Computed values

Q: What does DFT (PBEsol) give for tetragonal Fe7PtPd6 [P4/mmm] (biaxially strained by +0.75% in the (001) plane)?
A: The magnetic moment per atom is 1.6 μB/atom.

Q: What does r2SCAN+D3(BJ) give for trigonal Sc2InN3 [P-3m1] (-1% [0001] uniaxial strain)?
A: The calculated VBM–CBM gap is 1.5 eV.

Q: What does DFT (PBEsol) give for cubic LiBaF3 (barium lithium fluoride) [Pm-3m] (shear strain of +1.5% between the [110] and [001] directions)?
A: The calculated direct band gap is 6.573 eV.
As measured, unstrained LiBaF3 (Pm-3m) has a band gap of 9.8 eV.

Q: What does DFT (PBEsol) give for trigonal Cd6S4SeTe [P3m1]?
A: The D_calc is 5.256 g/cm3, the mean NN distance is 2.549 Å, the lattice parameter a is 4.213 Å, the cell length c is 20.75 Å and the ⟨d_NN⟩ (Cd site, 4-fold coordination) is 2.588 Å.

Q: What does DFT (LDA) give for cubic CsMgF3 (caesium magnesium fluoride) [Pm-3m]?
A: The calculated VBM–CBM gap is 6.8 eV.

Task: estimate the revTPSS result for MgIn3 [Cmmm] (remark: doubtful: it includes the strain energy of another functional's geometry).
Answer: formation enthalpy -0.1 eV per atom

Q: What does PET-OMat-S+D3(BJ) (machine-learned potential) give for trigonal InGa3Se3S [P3m1] (biaxially strained by -1% in the (0001) plane) (remark: without LO-TO splitting)?
A: The maximum zone-center phonon frequency (no LO-TO splitting) is 316 1/cm.

Task: estimate the HSEsol result for monoclinic Y3Sc2In3N8 [Pm] (-1.5% [010] uniaxial strain).
Answer: calculated direct band gap 2.363 eV